Computed values

Task: estimate the PET-MAD-S 1.6 (machine-learned potential) result for selenium (Se) (No. 221) (remark: doubtful: it includes the strain energy of another functional's geometry).
Answer: energy relative to the P3121 phase 203.0 meV per atom

Q: What does SevenNet-l3i5 (machine-learned potential) give for AlPO4 (I-4)?
A: The energy relative to the P3121 phase is -9.39 meV per atom.

Task: estimate the Buckingham (force field) result for titanium dioxide (TiO2) (No. 154).
Answer: energy relative to the P3121 phase 0.00 meV per atom

Q: What does revTPSS give for iron phosphate-II (remark: doubtful: it includes the strain energy of another functional's geometry)?
A: The energy relative to the P3121 phase is 13.09 meV per atom.

Q: What does revPBE give for beryllium fluoride (BeF2) (No. 225) (remark: doubtful: it includes the strain energy of another functional's geometry)?
A: The energy relative to the P3121 phase is 971.6 meV per atom.

Q: What does optB88-vdW give for rock-salt mercury telluride (No. 225) (initial structure: rock salt) (remark: doubtful: it includes the strain energy of another functional's geometry)?
A: The energy relative to the P3121 phase is -5.97 meV per atom.